Calculated properties

RbCaF3 (space group I4/mcm)
functional: r²SCAN+rVV10
formation energy: -3.76 eV atom⁻¹

SrPd$_{2}$Cd$_{2}$ (space group I4/mmm)
functional: r²SCAN+rVV10
formation energy: -0.41 eV atom⁻¹